DFT results

HSE06 run on HfO2 in Pca21, Sr on Hf's site next to Ta on Hf's site, charge -2, spin 1/2, about C1 symmetry, nucleus: Hf with 7 O at 1.95 to 2.28 Å, 3.96 Å from the atom with the most spin (remark: the electron may be partly the host's own) finished: net spin on the atom (in its Voronoi cell) = 0.005 electrons, net d spin on the atom (in its PAW sphere) = 0.005 electrons
DD-PBE0 on HSE06 geometries run on 4H-silicon carbide in P63mc, pair made of a carbon self-interstitial and scandium on the silicon site (C_i–Sc_Si), 4H polytype, charge 0, spin 1/2, on the quasi-cubic site of Si, about Cs symmetry, nucleus: Si with 4 C at 1.75 to 1.86 Å, 2.82 Å from the atom with the most spin finished: net spin on the atom (in its Voronoi cell) = 0.055 electrons